Compound	Symmetry	Case	Functional	Remark	Surface energy per unit area [J m-2]
Ni2GaSb	Pmn21	(100) surface, 3.7 Å film	GGA-PBEsol	-	1.24
strontium tin molybdenum oxide (SrSnMoO6)	P312, #149	(11-20) face, 5.3 Å film	GGA-PBE	doubtful: it includes the strain energy of another functional's geometry	0.68
orthorhombic PdSn	-	(100) face, 12.3 Å film	PET-OMat-S (machine-learned potential)	-	1.02
scandium indium nitride (ScInN2)	R-3m, #166	(11-20) face, 11.5 Å film	PET-OMAD-S (machine-learned potential)	-	2.15
B2 LaHg	-	(110) face, 5.5 Å film	GGA-PBEsol	-	1.15
WC-type niobium nitride	-	(11-20) face, 7.3 Å film	GGA-PBE	doubtful: it includes the strain energy of another functional's geometry	2.87
Mn-Al compound Mn2Al5	P4/mbm, #127	(100) face, 4.4 Å film	GGA-PBEsol	doubtful: it includes the strain energy of another functional's geometry	1.83
Nb-Mo compound NbMo	Cmmm, #65	(100) face, 12.8 Å film	GGA-PBEsol	-	3.34
BeZnSTe	Cm	(010) surface, 7.7 Å film	PET-OMat-S (machine-learned potential)	-	0.22
zirconium titanium silicide (ZrTiSi2)	P21/m, #11	(100) face, 15.4 Å film	PET-OMAD-S (machine-learned potential)	-	1.88
hafnium titanium silicide (HfTiSi4)	Amm2, #38	(010) face, 7.2 Å film	r²SCAN	doubtful: it includes the strain energy of another functional's geometry	2.05
Ga2Al3As4Sb	R3m, #160	(11-20) face, 6.1 Å film	GGA-PBEsol	-	0.74
Cu-Al compound Cu4Al	R-3m, #166	(10-11) face, 9.0 Å film	GGA-PBEsol	-	1.41
InGaSbAs	P3m1, #156	(11-20) face, 8.7 Å film	GGA-PBE	-	0.37
orthorhombic chromium arsenide	-	(010) face, 7.2 Å film	DFT-LDA	doubtful: it includes the strain energy of another functional's geometry	1.63
vanadium tantalum carbide (VTaC2)	R-3m, #166	(11-20) face, 6.2 Å film	PET-MAD-S 1.6 (machine-learned potential)	-	3.47
rocksalt strontium telluride	Fm-3m, #225	(110) face, 7.1 Å film	RPBE	doubtful: it includes the strain energy of another functional's geometry	0.53
Ru-Rh compound RuRh	P-6m2, #187	(11-20) face, 6.7 Å film	GGA-PBEsol	-	3.29
yttrium scandium nitride (YSc2N3)	Immm, #71	(010) face, 6.9 Å film	SevenNet-0 (machine-learned potential)	-	1.15
Ta2VC3	C2/c	(010) surface, 4.6 Å film	r2SCAN+rVV10	doubtful: it includes the strain energy of another functional's geometry	3.66
Li-Ga compound Li3Ga2	R-3m, #166	(0001) face, 4.6 Å film	revPBE	-	0.71
potassium mercury antimonide (KHgSb)	P63/mmc, #194	(11-20) face, 9.6 Å film	MACE-MPA-0 (machine-learned potential)	-	0.34
Ti-Rh-Co-Al compound TiRhCoAl	P4mm, #99	(110) face, 4.2 Å film	GGA-PBE	-	1.79
Fe-Pt-Hg compound FePt2Hg	P4/mmm, #123	(110) face, 4.1 Å film	r²SCAN	doubtful: it includes the strain energy of another functional's geometry	1.50